Simulation summary

rev-vdW-DF2 run on *SiH2Cl2 → *SiH2Cl + *Cl on Mo3Si(110) (Si-terminated) finished: d_TS(Si-Cl), breaking bond = 2.72 Å, ν‡ (magnitude of the imaginary frequency, fixed slab) = 84 cm^-1, Q_ads^TS (Bader, net) = -0.86 e, zero-point energy correction to the forward activation energy = -0.02 eV
rev-vdW-DF2 run on SiCl2N(C(CH3)(NCH(CH3)2))(CH(CH3)2)* dissociation on Si-terminated NiSi2(111) (forming SiClN(C(CH3)(NCH(CH3)2))(CH(CH3)2)* + Cl*) finished: d_TS(Si-Cl), breaking bond = 2.46 Å, ν‡ (magnitude of the imaginary frequency, fixed slab) = 73 cm^-1, Q_ads^TS (Bader, net) = -0.49 e, zero-point energy correction to the forward activation energy = 0.01 eV
rev-vdW-DF2 run on SiClOH_ads → SiOH_ads + Cl_ads step on the Ru/Si-terminated surface of CsCl-type RuSi(110) finished: d_TS(Si-Cl), breaking bond = 2.53 Å, ν‡ (magnitude of the imaginary frequency, fixed slab) = 94 cm^-1, Q_ads^TS (Bader, net) = 0.05 e, zero-point energy correction to the forward activation energy = -0.02 eV
rev-vdW-DF2 run on SiClF2(a) → SiF2(a) + Cl(a) on NiSi(111)-Ni/Si finished: d_TS(Si-Cl), breaking bond = 3.13 Å, ν‡ (magnitude of the imaginary frequency, fixed slab) = 54 cm^-1, Q_ads^TS (Bader, net) = -0.48 e, zero-point energy correction to the forward activation energy = -0.03 eV
rev-vdW-DF2 run on decomposition of adsorbed SiClN(C(CH3)(NCH3))(CH3) to adsorbed SiN(C(CH3)(NCH3))(CH3) and an adsorbed chlorine atom on the silicon-terminated (111) surface of CoSi2 finished: d_TS(Si-Cl), breaking bond = 2.86 Å, ν‡ (magnitude of the imaginary frequency, fixed slab) = 78 cm^-1, Q_ads^TS (Bader, net) = -0.52 e, zero-point energy correction to the forward activation energy = -0.02 eV